{"formula": "amorphous InGaZnO4 quenched at 270 K/ps", "case": "O atom (of a hydroxyl; neighbours Zn at 2.07 Å (which has 4 O), In at 2.17 Å (6 O), In at 2.29 Å (6 O); H at 0.991 Å; 0.99 Å from the defect) at interstitial H (charge -1; as a hydroxyl; nearest metals In at 2.5 Å, In at 2.5 Å, In at 2.8 Å, Zn at 2.8 Å and In at 3.0 Å)", "xc": "r2SCAN", "remark": "not checked against measurements; a learned potential made the glass; metals trap two of the electrons, and in HSE06 such forms are almost never as stable as charge +1; without the cell's charged background, about 0.2 eV higher per unit of positive charge; with the core hole its sign may differ", "initial-state O 1s binding energy relative to the average for oxygen in the defect-free film [eV]": 0.70, "initial-state chemical shift of the O 1s XPS binding energy from the same atom's defect-free value [eV]": 0.76}
{"formula": "amorphous InGaZnO_x (In/Ga/Zn molar ratio 1/3/6)", "case": "O atom (bonded to 1 In, 1 Ga and 1 Zn; to 1 In and 2 Zn without the defect; 2.78 Å from the defect) at an O vacancy holding one H (charge +1; as H on metal; the missing O was bonded to 1 In, 2 Ga and 1 Zn; nearest metals Ga at 1.8 Å, Zn at 1.9 Å, In at 2.6 Å, Ga at 2.9 Å and Ga at 3.3 Å)", "xc": "r2SCAN", "remark": "not checked against measurements; a learned potential made the glass; includes a lasting rearrangement of the glass; without the cell's charged background, about 0.2 eV higher per unit of positive charge; with the core hole its sign may differ", "initial-state O 1s binding energy relative to the average for oxygen in the defect-free film [eV]": -0.12, "initial-state chemical shift of the O 1s XPS binding energy from the same atom's defect-free value [eV]": 0.49}